B3LYP run on Bi3SbSeTe5 in Pm (remark: doubtful: it includes the strain energy of another functional's geometry) finished: energy relative to the composition-weighted average of Sb4SeTe5 and Bi4SeTe5 in their P2/m forms = 1.859 meV/atom